r2SCAN+rVV10 gives cubic Cs₂CaGeBr₆ in Fm3̄m, cubic a mean Bader atomic volume of cesium of 40.6 Å^3, a mean Bader atomic volume of calcium of 13.3 Å^3, a mean Bader atomic volume of germanium of 16.7 Å^3 and a mean Bader atomic volume of bromine of 39.8 Å^3. r2SCAN+rVV10 predicts that VO2F in Pbcm has a mean Bader atomic volume of vanadium of 7.5 Å^3, a mean Bader atomic volume of oxygen of 15.8 Å^3 and a mean Bader atomic volume of fluorine of 16.8 Å^3.